Simulation summary

rhombohedral Be3 S2 Se2 Zn1 in No. 160
functional: DFT-PBE
remark: doubtful: it includes the strain energy of another functional's geometry
ΔHf: -0.7 eV atom⁻¹

orthorhombic Ag3 Bi2 Co3 In2 in No. 25
functional: PET-OMat-S (machine-learned potential)
ΔHf: 0.3 eV atom⁻¹

MgSc2GeO6 in P21/c
functional: DFT-PBEsol
ΔHf: -2.9 eV atom⁻¹

trigonal O8 Si3 Ti1 in No. 156
functional: SevenNet-l3i5 (machine-learned potential)
ΔHf: -2.8 eV atom⁻¹

hexagonal B1 In1 N2 in No. 187
functional: rVV10
ΔHf: 1.2 eV atom⁻¹

monoclinic Al1 F2 P2 Sb1 in No. 10
functional: PET-MAD-S 1.6 (machine-learned potential)
ΔHf: -1.1 eV atom⁻¹

EuCa in P4/mmm
functional: SevenNet-0 (machine-learned potential)
remark: not the ground state
ΔHf: 0.0 eV atom⁻¹

rhombohedral Al1 As1 Bi1 In1 in No. 160
functional: PBE+D3(BJ)
ΔHf: -0.1 eV atom⁻¹

GaLuO3 in C2/m
functional: SevenNet-0+D3(BJ) (machine-learned potential)
ΔHf: -2.9 eV atom⁻¹

orthorhombic C1 N3 Ti4 in No. 47
functional: DFT (LDA)
remark: doubtful: it includes the strain energy of another functional's geometry
ΔHf: -2.0 eV atom⁻¹

orthorhombic Hf1 Nb1 Si4 Ti2 in No. 47
functional: SCAN
remark: doubtful: it includes the strain energy of another functional's geometry
ΔHf: -0.5 eV atom⁻¹

orthorhombic Mo2 Nb1 Se8 W1 in No. 25
functional: DFT (r2SCAN)
remark: doubtful: it includes the strain energy of another functional's geometry
ΔHf: -0.7 eV atom⁻¹